Computed values

With PET-MAD corrected by r²SCAN, by classical dynamics, we obtain for La₃Ni₄P₄O₂ (I4/mmm) (temperature: 1200) a mean linear thermal expansion coefficient from 300 to 1200 K by molecular dynamics with a DFT-corrected potential of 12.9 10⁻⁶/K.